Calculated properties

SrAg$_{2}$S$_{2}$ (I4/mmm, No. 139) by PET-OMAD-S (machine-learned potential) (remark: without LO-TO splitting) -> highest optical phonon frequency at Γ 261 cm^-1
Ag$_{2}$CdSnS$_{4}$ (Ama2, No. 40) by r2SCAN -> harmonic mean of the directional hole effective masses 0.316 m0
Ta$_{6}$AgAu (P4/mmm, No. 123) by PBEsol -> density of electronic states g(E) within roughly 0.4 eV on either side of the Fermi level 0.882 states/eV per atom
PbSiO$_{4}$ (F$\bar{4}$3m, No. 216), in the SnSiO$_{4}$ lattice by r2SCAN -> calculated lowest direct bandgap 2.576 eV
Y$_{2}$Pt$_{5}$P$_{2}$ (P4/mmm, No. 123) by r²SCAN+rVV10 (remark: doubtful) -> density of electronic states g(E) within roughly 0.2 eV on either side of the Fermi level 0.290 states/eV per atom
Ba3ZrTi2O9 (Pmm2), +3% biaxial strain in the (010) plane, other dimensions held by PBEsol -> electron band mass 0.77 m0
HfVIr$_{6}$ (Fm$\bar{3}$m, No. 225) by r2SCAN -> density of electronic states g(E) within roughly 0.2 eV on either side of the Fermi level 0.496 states/eV per atom
Ru$_{8}$Si (I4/mmm, No. 139), uniaxial strain ∥ [110]: +2.4%, transverse dimensions constant by r2SCAN (remark: doubtful) -> strain energy 10.85 meV/atom